Calculated properties

Compound & Space group & Method & Result & experimental value \\
\hline
trigonal ordered Sn0.25Ge0.625Si0.125 & P3m1, No. 156 & PBEsol & lattice constant a 4.145 Å; lattice parameter c 13.60 Å & - \\
t-HfO2 & - & PBEsol & lattice constant a 3.552 Å; lattice parameter c 5.131 Å; mass density 10.80 g/cc; average nearest-neighbor distance 2.057 Å; smallest interatomic separation 2.057 Å & HfO2 (phase not stated): density = 10 g/cm³ \\